DFT results

Within r2SCAN with semicore states, an In atom (bonded to 5 O at 2.08 to 2.42 Å) in amorphous InGaZnO_x (In/Ga/Zn molar ratio 2/1/3) (defect-free, melt-quenched sample 4) (remark: such values missed their lab check, which had only other elements; a learned potential made the glass) is found to have a ¹¹⁵In quadrupole coupling C_Q (eQV_zz/h) of 292 MHz.

An In atom (bonded to 5 O and 1 H; to 5 O without the defect; 1.88 Å from the defect) at interstitial H (charge -1; as H on metal; nearest metals Zn at 1.6 Å, In at 1.9 Å, Zn at 2.2 Å, Zn at 3.1 Å and In at 3.2 Å) in amorphous ternary oxide containing indium and zinc in a mole ratio of 1 to 5 was studied in HSE06 on r2SCAN geometries (remark: such values missed their lab check, which had only other elements; a learned potential made the glass; usually not the lowest form at this charge; includes a lasting rearrangement of the glass), where its ¹¹⁵In quadrupole coupling C_Q (eQV_zz/h) equals 159 MHz.